{"formula": "tetragonal rutile SnO2", "case": "nickel atom occupying a tin lattice site (NiSn), charge +1, spin 1/2, about C2v symmetry, nucleus: Sn with 6 O at 2.05 to 2.11 Å, 4.13 Å from the atom with the most spin, mean of 4 alike", "xc": "PBEsol on HSE06 geometries", "site spin magnetisation (Voronoi-cell integration) [electrons]": -0.001}
{"formula": "baddeleyite-type HfO2", "case": "complex of a lutetium atom occupying a hafnium lattice site and a lanthanum atom occupying a hafnium lattice site (LuHf–LaHf), charge -1, spin 1/2, about C1 symmetry, nucleus: Lu with 7 O at 2.13 to 2.47 Å, part of the defect, 2.14 Å from the atom with the most spin", "xc": "DD-PBE0 on HSE06 geometries", "remark": "this charge is never the stable one", "site spin magnetisation (Voronoi-cell integration) [electrons]": -0.004}
{"formula": "diamond cubic Si", "case": "complex of tin at a substitutional site and platinum at a substitutional site (SnSi–PtSi), charge +1, spin 1/2, about Cs symmetry, nucleus: Si with 4 Si at 2.34 to 2.36 Å, 6.14 Å from the atom with the most spin, mean of 2 alike", "xc": "PBEsol on HSE06 geometries", "site spin magnetisation (Voronoi-cell integration) [electrons]": 0.035}
{"formula": "alpha-Al2O3", "sg": "R-3c", "case": "C on Al's site next to F on O's site, charge +3, spin 1/2, about C1 symmetry, nucleus: Al with 6 O at 1.83 to 2.00 Å, 1.88 Å from the atom with the most spin", "xc": "HSE", "site spin magnetisation (Voronoi-cell integration) [electrons]": -0.009, "s-projected spin magnetization within the atom's PAW sphere [electrons]": -0.003, "site-projected net spin of p character (PAW sphere) [electrons]": -0.005, "integrated d spin density inside the atomic PAW sphere [electrons]": -0.002}